A (110)-oriented slab of GaO (thickness: approx. 9 Å) was studied in HSE03 (remark: doubtful: a missing or small moment may come from starting with too little spin, or none), where its computed band gap equals 0.00 eV.